compound  space group  system  observed  method  remark  result
TaCo  Pm-3m  -  -  GGA-PBEsol  not the ground state  ρ 14.22 g cm⁻³; average nearest-neighbor distance ⟨d_NN⟩ 2.630 Å; cell parameter a 3.037 Å; average distance from Ta to its 8 nearest neighbors 2.630 Å
TiWSi2O8  Imm2  1:1 superlattice  -  r²SCAN  -  ρ 6.170 g cm⁻³; average nearest-neighbor distance ⟨d_NN⟩ 1.792 Å; cell parameter a 6.131 Å; cell length b 6.177 Å; unit cell dimension c 5.911 Å; average distance from W to its 6 nearest neighbors 1.985 Å
SnPbTe2  P4/mmm  3:3 superlattice  -  HSE  -  ρ 7.220 g cm⁻³; average nearest-neighbor distance ⟨d_NN⟩ 3.193 Å; cell parameter a 4.555 Å; unit cell dimension c 19.32 Å; average distance from Pb to its 6 nearest neighbors 3.234 Å; average distance from Sn to its 6 nearest neighbors 3.208 Å
Cr2CN  C2/m  2:2 superlattice  -  r²SCAN  -  ρ 6.596 g cm⁻³; average nearest-neighbor distance ⟨d_NN⟩ 2.023 Å; cell parameter a 4.684 Å; cell length b 2.704 Å; unit cell dimension c 10.34 Å; ∠(a, c) of the conventional cell 90.00 °
HfAuGa  F-43m  -  -  r²SCAN  doubtful  ρ 12.33 g cm⁻³
Mn2Co4AlGe  P4/nmm  2:2 superlattice  -  GGA-PBEsol  -  ρ 8.250 g cm⁻³; average nearest-neighbor distance ⟨d_NN⟩ 2.431 Å; cell parameter a 3.984 Å; unit cell dimension c 11.29 Å; average distance from Ge to its 8 nearest neighbors 2.437 Å; average distance from Al to its 8 nearest neighbors 2.446 Å
Sr2LiCuP2  Pmm2  1:1 superlattice  -  r²SCAN  -  ρ 3.949 g cm⁻³; average nearest-neighbor distance ⟨d_NN⟩ 2.653 Å; cell parameter a 4.170 Å; cell length b 4.284 Å; unit cell dimension c 7.244 Å; average distance from Cu to its 3 nearest neighbors 2.384 Å
Sc2Zr3Ti3P4  Pmn21  2 + 2 superlattice  -  r²SCAN  -  ρ 5.110 g cm⁻³; average nearest-neighbor distance ⟨d_NN⟩ 2.638 Å; cell parameter a 3.766 Å; cell length b 7.500 Å; unit cell dimension c 14.52 Å; average distance from Ti to its 5 nearest neighbors 2.627 Å
PtTeS  P3m1  -  -  r²SCAN+D3(BJ)  -  ρ 9.449 g cm⁻³; average nearest-neighbor distance ⟨d_NN⟩ 2.539 Å; cell parameter a 3.823 Å; unit cell dimension c 4.925 Å; average distance from Te to its 3 nearest neighbors 2.622 Å
CoIn2  P4/mmm  -  CoIn2 (CuMg2 type, Fddd): density = 8.68 g/cm³  r²SCAN  -  ρ 8.306 g cm⁻³; average nearest-neighbor distance ⟨d_NN⟩ 2.660 Å; cell parameter a 4.456 Å; unit cell dimension c 2.905 Å; average distance from Co to its 10 nearest neighbors 2.709 Å
HfTiS4  P-3m1  1 + 1 superlattice  -  r²SCAN+D3(BJ)  -  ρ 4.727 g cm⁻³; average nearest-neighbor distance ⟨d_NN⟩ 2.482 Å; cell parameter a 3.528 Å; unit cell dimension c 11.56 Å; average distance from Hf to its 6 nearest neighbors 2.518 Å; average distance from Ti to its 6 nearest neighbors 2.446 Å
ordered Sc2ZnSe0.5S0.5  Amm2  1:1 superlattice  -  r²SCAN  -  ρ 4.544 g cm⁻³; average nearest-neighbor distance ⟨d_NN⟩ 2.613 Å; cell parameter a 3.872 Å; cell length b 3.775 Å; unit cell dimension c 21.08 Å; average distance from S to its 6 nearest neighbors 2.677 Å
Fe3CoAl2In2  P4mm  2 + 2 superlattice  -  GGA-PBEsol  -  ρ 7.936 g cm⁻³; average nearest-neighbor distance ⟨d_NN⟩ 2.557 Å; cell parameter a 2.882 Å; unit cell dimension c 12.85 Å; average distance from Al to its 8 nearest neighbors 2.467 Å; average distance from In to its 8 nearest neighbors 2.734 Å
HfPdNiZn  F-43m  -  -  r²SCAN  -  ρ 11.44 g cm⁻³; average nearest-neighbor distance ⟨d_NN⟩ 2.681 Å; cell parameter a 6.192 Å; average distance from Zn to its 8 nearest neighbors 2.681 Å
L21 MnCo2Al  -  -  a = 5.756 Å (bulk)  GGA-PBEsol  -  ρ 7.460 g cm⁻³; average nearest-neighbor distance ⟨d_NN⟩ 2.435 Å; cell parameter a 5.624 Å; average distance from Al to its 8 nearest neighbors 2.435 Å
ordered TiMg0.5Zn0.5Ga  P-3m1  2:2 superlattice  -  r²SCAN  -  ρ 5.624 g cm⁻³; average nearest-neighbor distance ⟨d_NN⟩ 2.630 Å; cell parameter a 4.333 Å; unit cell dimension c 11.80 Å; average distance from Zn to its 3 nearest neighbors 2.502 Å; average distance from Mg to its 3 nearest neighbors 2.503 Å